First-principles data

## In₂Al₃GaSe₄S₂, two-dimensional (2D) nanosheet
r2SCAN meta-GGA results
mixing energy relative to isostructural InGa₂Se₂S and InAl₂Se₂S sheets: -5.310 meV per atom

## In2AlGa3Se4S2, sheet
PET-OMat-S (machine-learned potential) results
mixing energy relative to isostructural InGa₂Se₂S and InAl₂Se₂S sheets: -5.722 meV per atom